{"compound": "intermetallic Sr2ZnIn2", "space_group": "C2/m, #12", "system": "neutral Va_Sr (8-fold site), 30-atom supercell, elemental reference states", "method": "DFT-r2SCAN", "defect formation enthalpy ΔHf [eV]": 2.30}
{"compound": "Al4Si4TeSe3", "space_group": "Pm, #6", "method": "r2SCAN+rVV10", "average distance from Te to its 3 nearest neighbors [Å]": 2.629, "average distance from Se to its 3 nearest neighbors [Å]": 2.461}